- amorphous In-Ga-Zn-O (In:Ga:Zn = 5:1:6), O atom (bonded to 4 In; 3.51 Å from the defect) at an O vacancy holding two H (charge +2; as one H on metal and a hydroxyl; the missing O was bonded to 2 In and 1 Ga; nearest metals Ga at 1.8 Å, In at 2.3 Å, In at 2.4 Å, Zn at 3.4 Å and Zn at 3.7 Å): DFT (r2SCAN) (remark: such values missed their lab check; a learned potential made the glass) ¹⁷O quadrupolar coupling constant C_Q 2.89 MHz, electric field gradient asymmetry parameter 0.31
- amorphous Ga-Zn oxide (Ga:Zn = 1:1), O atom (neighbours Ga at 1.80 Å (which has 4 O), Zn at 1.88 Å (3 O), Zn at 1.93 Å (4 O); 2.96 Å from the defect) at an O vacancy holding one H (charge +1; as H on metal; the missing O was bonded to 2 Ga and 1 Zn; nearest metals Zn at 1.9 Å, Ga at 2.0 Å, Ga at 3.1 Å, Zn at 3.3 Å and Zn at 3.5 Å): HSE06 on r²SCAN geometries (remark: such values missed their lab check; a learned potential made the glass) ¹⁷O quadrupolar coupling constant C_Q 4.51 MHz, electric field gradient asymmetry parameter 0.34
- amorphous In-Ga-Zn-O (In:Ga:Zn = 2:1:2), O atom (bonded to 2 In and 1 Zn; 3.45 Å from the defect) at an O vacancy (charge 0; the missing O was bonded to 1 In, 1 Ga and 1 Zn; nearest metals Ga at 1.6 Å, In at 1.6 Å, Zn at 2.0 Å, In at 3.3 Å and Zn at 3.4 Å): HSE06 on r²SCAN geometries (remark: such values missed their lab check; a learned potential made the glass; the sign means little, as η is near 1) ¹⁷O quadrupolar coupling constant C_Q -3.40 MHz
- amorphous In-Ga-Zn-O (In:Ga:Zn = 1:3:6), O atom (neighbours Ga at 1.83 Å (which has 4 O), Zn at 1.90 Å (4 O), Zn at 2.08 Å (4 O); 2.6 Å from the defect) at an O vacancy with one H 2.5 Å away (charge -1; as H on metal; the missing O was bonded to 1 Ga and 2 Zn; the metals nearest to the vacant site are Zn at 1.3 Å, Ga at 1.7 Å, Ga at 2.8 Å, Zn at 2.9 Å and Zn at 3.4 Å): LAK on r²SCAN geometries (remark: such values missed their lab check; a learned potential made the glass; metals trap two of the electrons, and in HSE06 such forms are almost never as stable as charge +1) ¹⁷O quadrupolar coupling constant C_Q 4.04 MHz, electric field gradient asymmetry parameter 0.13
- indium zinc oxide (amorphous, 2 In per 1 Zn), O atom (bonded to 2 In and 2 Zn; 3.70 Å from the defect) at interstitial H (charge -1; as H on metal; nearest metals Zn at 1.6 Å, Zn at 2.2 Å, Zn at 2.7 Å, In at 2.8 Å and Zn at 3.0 Å): LAK on r²SCAN geometries (remark: such values missed their lab check; a learned potential made the glass; usually not the lowest form at this charge; includes a lasting rearrangement of the glass) ¹⁷O quadrupolar coupling constant C_Q -2.34 MHz
- indium gallium oxide (amorphous, 1 In per 1 Ga), O atom (bonded to 3 Ga; 3.40 Å from the defect) at an O vacancy holding two H (charge +2; as one H on metal and a hydroxyl; the missing O was bonded to 3 Ga; nearest metals Ga at 1.9 Å, Ga at 2.0 Å, Ga at 2.4 Å, In at 3.3 Å and Ga at 3.3 Å): DFT (r2SCAN) (remark: such values missed their lab check; a learned potential made the glass) ¹⁷O quadrupolar coupling constant C_Q 5.97 MHz, electric field gradient asymmetry parameter 0.21
- amorphous In-Ga-Zn oxide (In:Ga:Zn = 1:1:2), O atom (bonded to 1 In, 1 Ga and 1 Zn; 2.75 Å from the defect) at an O vacancy (charge +2; the missing O was bonded to 1 Ga and 3 Zn; nearest metals Zn at 2.2 Å, Zn at 2.3 Å, Zn at 2.3 Å, Ga at 2.7 Å and Zn at 3.2 Å): LAK on r²SCAN geometries (remark: such values missed their lab check; a learned potential made the glass) ¹⁷O quadrupolar coupling constant C_Q 3.00 MHz
- a-InGaZnO4 (cooling rate 3 K/ps), O atom (bonded to 2 In and 1 Zn; to 3 In and 1 Ga without the defect; 3.50 Å from the defect) at an O vacancy holding one H (charge -1; as H on metal; the missing O was bonded to 1 In, 1 Ga and 1 Zn; nearest metals Ga at 1.6 Å, In at 1.9 Å, Zn at 1.9 Å, Ga at 3.2 Å and In at 3.5 Å): DFT (r2SCAN) (remark: such values missed their lab check; a learned potential made the glass; metals trap two of the electrons, and in HSE06 such forms are almost never as stable as charge +1; includes a lasting rearrangement of the glass) ¹⁷O quadrupolar coupling constant C_Q 3.55 MHz, electric field gradient asymmetry parameter 0.39
- amorphous In-Ga-Zn-O (In:Ga:Zn = 5:1:3), O atom (bonded to 1 In, 1 Ga and 1 Zn at 1.83 to 2.08 Å), defect-free, quenched sample 6: r²SCAN with semicore states (remark: such values missed their lab check; a learned potential made the glass) ¹⁷O quadrupolar coupling constant C_Q 3.77 MHz
- indium gallium oxide (amorphous, 2 In per 1 Ga), O atom (bonded to 1 In and 2 Ga; to 2 In and 2 Ga without the defect; 2.50 Å from the defect) at an O vacancy holding one H (charge -1; as H on metal; the missing O was bonded to 2 In and 1 Ga; nearest metals Ga at 1.5 Å, In at 2.0 Å, In at 2.6 Å, In at 3.2 Å and Ga at 3.2 Å): DFT (r2SCAN) (remark: such values missed their lab check; a learned potential made the glass; it may ionize in a larger cell; metals trap two of the electrons, and in HSE06 such forms are almost never as stable as charge +1; the sign means little, as η is near 1) ¹⁷O quadrupolar coupling constant C_Q 3.89 MHz, electric field gradient asymmetry parameter 0.98
- amorphous In-Ga-Zn oxide (In:Ga:Zn = 1:2:1), O atom (bonded to 1 In, 1 Ga and 1 Zn; 2.85 Å from the defect) at an O vacancy holding two H (charge +2; as one H on metal and a hydroxyl; the missing O was bonded to 2 In, 1 Ga and 1 Zn; nearest metals Zn at 2.0 Å, In at 2.2 Å, In at 2.3 Å, Ga at 2.5 Å and In at 3.4 Å): HSE06 on r²SCAN geometries (remark: such values missed their lab check; a learned potential made the glass) ¹⁷O quadrupolar coupling constant C_Q 5.67 MHz
- In2O3 in the amorphous state, O atom (neighbours In at 2.13 Å (which has 5 O), In at 2.16 Å (5 O), In at 2.18 Å (6 O), In at 2.28 Å (5 O); 2.53 Å from the defect) at an O vacancy holding one H (charge +1; as H on metal; the missing O was bonded to 4 In; nearest metals In at 2.0 Å, In at 2.1 Å, In at 2.2 Å, In at 2.9 Å and In at 3.5 Å): LAK on r²SCAN geometries (remark: such values missed their lab check; a learned potential made the glass; the sign means little, as η is near 1) ¹⁷O quadrupolar coupling constant C_Q -2.02 MHz, electric field gradient asymmetry parameter 0.96
- amorphous In-Ga oxide (In:Ga = 3:1), O atom (bonded to 2 In and 1 Ga; 3.16 Å from the defect) at interstitial H (charge -1; as H on metal; nearest metals Ga at 1.6 Å, In at 2.4 Å, In at 3.1 Å, In at 3.3 Å and Ga at 3.6 Å): DFT (r2SCAN) (remark: such values missed their lab check; a learned potential made the glass; usually not the lowest form at this charge; includes a lasting rearrangement of the glass) ¹⁷O quadrupolar coupling constant C_Q 5.92 MHz, electric field gradient asymmetry parameter 0.37
- amorphous In-Ga-Zn-O (In:Ga:Zn = 10:1:1), O atom (bonded to 4 In at 2.09 to 2.33 Å), defect-free, quenched sample 5: LAK on r²SCAN geometries (remark: such values missed their lab check; a learned potential made the glass) ¹⁷O quadrupolar coupling constant C_Q -2.09 MHz
- amorphous In-Ga-Zn-O (In:Ga:Zn = 3:2:1), O atom (bonded to 2 In and 2 Ga; 2.76 Å from the defect) at an O vacancy holding one H (charge +1; as H on metal; the missing O was bonded to 2 In, 1 Ga and 1 Zn; nearest metals Ga at 1.9 Å, Zn at 2.1 Å, In at 2.3 Å, In at 2.7 Å and In at 3.2 Å): LAK on r²SCAN geometries (remark: such values missed their lab check; a learned potential made the glass) ¹⁷O quadrupolar coupling constant C_Q -2.19 MHz
- indium gallium oxide (amorphous, 1 In per 2 Ga), O atom (bonded to 3 Ga at 1.82 to 2.31 Å), defect-free, quenched sample 3: r²SCAN with semicore states (remark: such values missed their lab check; a learned potential made the glass) ¹⁷O quadrupolar coupling constant C_Q 5.18 MHz
- indium zinc oxide (amorphous, 1 In per 5 Zn), O atom (bonded to 1 In and 3 Zn; 3.47 Å from the defect) at interstitial H (charge +1; as a hydroxyl; nearest metals Zn at 2.4 Å, Zn at 2.4 Å, Zn at 2.5 Å, Zn at 2.6 Å and Zn at 2.7 Å): DFT (r2SCAN) (remark: such values missed their lab check; a learned potential made the glass; includes a lasting rearrangement of the glass) ¹⁷O quadrupolar coupling constant C_Q -3.06 MHz, electric field gradient asymmetry parameter 0.72
- indium zinc oxide (amorphous, 1 In per 1 Zn), O atom (bonded to 3 In and 1 Zn at 1.95 to 2.22 Å), defect-free, quenched sample 7: LAK on r²SCAN geometries (remark: such values missed their lab check; a learned potential made the glass) ¹⁷O quadrupolar coupling constant C_Q 2.82 MHz
- gallium zinc oxide (amorphous, 1 Ga per 2 Zn), O atom (bonded to 2 Ga and 1 Zn; to 2 Ga and 2 Zn without the defect; 3.12 Å from the defect) at interstitial H (charge -1; as H on metal; nearest metals Ga at 1.5 Å, Ga at 2.6 Å, Zn at 2.9 Å, Zn at 3.0 Å and Ga at 3.1 Å): LAK on r²SCAN geometries (remark: such values missed their lab check; a learned potential made the glass; usually not the lowest form at this charge; includes a lasting rearrangement of the glass) ¹⁷O quadrupolar coupling constant C_Q 6.30 MHz
- amorphous Ga-Zn oxide (Ga:Zn = 1:5), O atom (bonded to 4 Zn; 3.72 Å from the defect) at an O vacancy holding one H (charge -1; as H on metal; the missing O was bonded to 1 Ga and 3 Zn; nearest metals Ga at 1.7 Å, Zn at 1.8 Å, Zn at 2.3 Å, Zn at 2.6 Å and Zn at 3.1 Å): DFT (r2SCAN) (remark: such values missed their lab check; a learned potential made the glass; it may ionize in a larger cell; metals trap two of the electrons, and in HSE06 such forms are almost never as stable as charge +1) ¹⁷O quadrupolar coupling constant C_Q 3.60 MHz, electric field gradient asymmetry parameter 0.44
- gallium zinc oxide (amorphous, 5 Ga per 1 Zn), O atom (bonded to 3 Ga; 3.21 Å from the defect) at interstitial H (charge -1; as a hydroxyl; nearest metals Ga at 2.4 Å, Ga at 2.5 Å, Zn at 2.8 Å, Ga at 2.9 Å and Ga at 3.0 Å): HSE06 on r²SCAN geometries (remark: such values missed their lab check; a learned potential made the glass; metals trap two of the electrons; includes a lasting rearrangement of the glass) ¹⁷O quadrupolar coupling constant C_Q 6.24 MHz
- Ga2O3 in the amorphous state, O atom (bonded to 3 Ga; 3.77 Å from the defect) at an O vacancy holding two H (charge +2; as one H on metal and a hydroxyl; the missing O was bonded to 3 Ga; nearest metals Ga at 1.8 Å, Ga at 1.8 Å, Ga at 2.3 Å, Ga at 2.9 Å and Ga at 3.3 Å): HSE06 on r²SCAN geometries (remark: such values missed their lab check; a learned potential made the glass) ¹⁷O quadrupolar coupling constant C_Q 4.84 MHz
- amorphous In-Ga-Zn-O (In:Ga:Zn = 2:1:1), O atom (bonded to 3 In and 1 Ga; 3.71 Å from the defect) at interstitial H (charge -1; as H on metal; nearest metals In at 1.8 Å, Ga at 1.9 Å, Ga at 2.7 Å, Ga at 3.2 Å and In at 3.2 Å): LAK on r²SCAN geometries (remark: such values missed their lab check; a learned potential made the glass; the structure isn't a minimum in HSE06; usually not the lowest form at this charge; includes a lasting rearrangement of the glass) ¹⁷O quadrupolar coupling constant C_Q 1.62 MHz
- amorphous In-Ga-Zn oxide (In:Ga:Zn = 3:1:1), O atom (bonded to 4 In at 2.05 to 2.31 Å), defect-free, quenched sample 5: r²SCAN with semicore states (remark: such values missed their lab check; a learned potential made the glass) ¹⁷O quadrupolar coupling constant C_Q 2.06 MHz